With Hartree-Fock, we obtain for ordered Cs₀.₇₅Rb₀.₂₅Br₂ (Cm) (remark: doubtful: it includes the strain energy of another functional's geometry) an energy of mixing from CsBr2 and RbBr2 in the C2/m structure of 1.696 meV/atom.